Computed values

Compound  Space group  Method  Computed Eg [eV]
BeHgZn2S4  I-42m  DD-r2SCANH  3.2